Calculated properties

Formula, Symmetry, System, Theory, Largest shift of a host atom [Å]
TaPd5Al, P4/mmm, "neutral He interstitial, 28-atom cell", r2SCAN meta-GGA, 0.043
tetragonal Ba2 Br1 F2 I1, P4mm, "neutral fluorine interstitial, supercell of 24 atoms", r2SCAN meta-GGA, 0.491